DFT results

As dangling bond (backed by two Ga) with added F near the interface of Al2O3 on As-terminated GaAs(001), 0.7 Å into the GaAs from interface 1, the upper As-terminated (001) face of GaAs against Al2O3 by DFT (r2SCAN) (remark: one site in one model; shallow levels aren't counted; a lower structure may be missing; the passivant doesn't stay bonded at the defect; the defect moves or rebonds away from this site) -> stable charge across the gap of GaAs 0.00 e